DFT results

compound & space group & case & functional & result \\
\hline
Ni & Fm-3m & kink in the A step (close-packed, with a square microfacet) on the (111) surface, unreconstructed, from the vicinal (659) surface with kinks 8.6 Å apart and terraces 8.1 Å wide, for the Ni atom with 8 neighbours within 2.94 Å & DFT (PBEsol) & outward displacement from the bulk site (normal to the vicinal surface) -0.08 Å; mean change in its bond lengths from the bulk -1.1 %; centre of its occupied d states (relative to the Fermi level) -1.75 eV; atomic magnetic moment 0.71 μB \\
Ir & Fm-3m & kink in the step along [1-10] on the (110) surface, unreconstructed, from the vicinal (15 17 -3) surface with kinks 8.1 Å apart and terraces 10.2 Å wide, mean over the Ir atoms with 9 neighbours within 3.25 Å & DFT (PBEsol) & outward displacement from the bulk site (normal to the vicinal surface) -0.06 Å; mean change in its bond lengths from the bulk -1.6 %; centre of its occupied d states (relative to the Fermi level) -3.35 eV \\
RuAl & Pm-3m & kink in the step along [1-11] on the (110) surface, unreconstructed, from the vicinal (6 5 -2) surface with kinks 8.6 Å apart and terraces 8.0 Å wide, the sort of kink that has 0.5 more Al atoms than the crystal and its terraces would have, for the Ru atom with 12 neighbours within 3.09 Å & DFT (PBEsol) & outward displacement from the bulk site (normal to the vicinal surface) 0.11 Å; mean change in its bond lengths from the bulk 0.2 %; centre of its occupied d states (relative to the Fermi level) -2.11 eV \\
Rh & Fm-3m, cubic & kink in the [1-10]-directed step bounding the (110) terrace, unreconstructed, from vicinal (10 11 -2), kink spacing 10.7 Å, terrace width 9.9 Å, averaged over Rh atoms with coordination number 7 (cutoff 3.20 Å) & DFT (PBEsol) & outward displacement from the bulk site (normal to the vicinal surface) -0.12 Å; mean change in its bond lengths from the bulk -2.0 %; centre of its occupied d states (relative to the Fermi level) -2.36 eV \\